Calculated properties

* Rb3MoN3 in Cmcm: DFT-r2SCAN net magnetic moment μ 0.0 μB per atom
* cubic RuBe in Pm$\bar{3}$m, #221: DFT-PBE net magnetic moment μ 0.0 μB per atom
* orthorhombic NaBaGe$_{3}$Te in Cmcm, #63: r²SCAN+rVV10 volumetric mass density 4.80 g/cm3, E$_{coh}$ 3.60 eV atom⁻¹, density of states at the Fermi level 0.152 per eV per atom
* tetragonal KPdP in P4/mmm, #123: DFT-r2SCAN net magnetic moment μ 0.0 μB per atom
* orthorhombic TlAgTe in Pnma, #62: DFT-PBEsol (remark: without LO-TO splitting) highest phonon wavenumber at q = 0 (without LO–TO splitting) 142 cm-1
* rhombohedral Li$_{2}$CdZnP$_{2}$ in R3m, #160: DFT-r2SCAN net magnetic moment μ 0.0 μB per atom
* orthorhombic Pt$_{2}$TeCl$_{2}$ in Ibam, #72: r²SCAN+rVV10 static dielectric constant κ 9
* orthorhombic La$_{4}$AuO$_{4}$I$_{3}$ in Amm2, #38: rev-vdW-DF2 volumetric mass density 6.86 g/cm3, E$_{hull}$ (compound itself excluded from the hull) 34 meV per atom